Calculated properties

compound; symmetry; case; functional; remark; result
4H-silicon carbide; P6_3mc; Cl–vacancy complex (Cl_C–V_Si), C_h–Si_k site pair, total magnetization 1 μ_B (q = 0) and 0 μ_B (q = -1); HISS + one-dimensional multiphonon theory with HSE06 coupling; "from an extrapolated curve; other routes probably dominate; such values missed their lab check badly, and real capture can be far faster"; direct multiphonon capture cross-section at 300 K (hole capture at charge -1) 5.2e-23 cm²
antiferrodistortive strontium titanate; -; Cu incorporated on the Ti sublattice, total magnetic moment 0 μB for q = +1 and 1 μB for q = 0; HISS + one-dimensional multiphonon theory with HSE06 coupling; "a lower electronic state was found; depends on the cell's size; may include a distortion of the host itself; other routes probably dominate; such values missed their lab check badly, and real capture can be far faster"; direct multiphonon capture cross-section at 300 K (electron capture at charge +1) 2.3e-22 cm²
rutile (titanium dioxide); -; Os incorporated on the Ti sublattice, total magnetic moment 1 μB for q = +3 and 2 μB for q = +2; DD-r²SCAN + one-dimensional multiphonon theory with HSE06 coupling; "depends on the cell's size; the host also self-traps holes; depends on where the coupling is taken; such values missed their lab check badly, and real capture can be far faster"; direct multiphonon capture cross-section at 300 K (hole capture at charge +2) 7.8e-16 cm²
cubic yttrium oxide; Ia-3; Y vacancy, 6-fold O-coordinated Y site, mean distance 2.28 Å, total magnetic moment 1 μB for q = 0 and 0 μB for q = -1; HISS + one-dimensional multiphonon theory with HSE06 coupling; "one charge is never the lowest (negative U); the host also self-traps holes; from an extrapolated curve; such values missed their lab check badly, and real capture can be far faster"; direct multiphonon capture cross-section at 300 K (hole capture at charge -1) 2.2e-15 cm²
wurtzite aluminum nitride; -; Ga–vacancy complex (Ga_Al–V_N), total magnetic moment 1 μB for q = +2 and 0 μB for q = +1; DD-r²SCAN + one-dimensional multiphonon theory with HSE06 coupling; "other routes probably dominate; such values missed their lab check badly, and real capture can be far faster"; direct multiphonon capture cross-section at 300 K (hole capture at charge +1) 2.3e-20 cm²
baddeleyite-type hafnium oxide; -; Ti–vacancy complex (Ti_Hf–V_O), 3-fold Hf-coordinated O site, mean distance 2.08 Å, total magnetic moment 1 μB for q = +1 and 2 μB for q = 0; DD-r²SCAN + one-dimensional multiphonon theory with HSE06 coupling; "a real capture probably passes through an excited state; such values missed their lab check badly, and real capture can be far faster"; direct multiphonon capture cross-section at 300 K (electron capture at charge +1) 1.3e-15 cm²
HfZrO4; Pc; Mg on Hf's site next to a vacancy of O, on the O site with 2 Hf + 1 Zr neighbours at a mean 2.11 Å, net spin 1 μB at charge -1 and 0 μB at charge -2, in a metastable form at charge -2; DD-r²SCAN + one-dimensional multiphonon theory with HSE06 coupling; such values missed their lab check badly, and real capture can be far faster; direct multiphonon capture cross-section at 300 K (electron capture at charge -1) 2e-16 cm²
beta-silicon nitride; -; O–vacancy complex (O_N–V_N), N sites: CN = 3 to Si, d_avg = 1.73 Å, and CN = 3 to Si, d_avg = 1.74 Å, M = 1 μB (q = +1), 0 μB (q = 0); r²SCAN + one-dimensional multiphonon theory with HSE06 coupling; "one charge is never the lowest (negative U); from an extrapolated curve; depends on where the coupling is taken; such values missed their lab check badly, and real capture can be far faster"; direct multiphonon capture cross-section at 300 K (hole capture at charge 0) 6.4e-17 cm²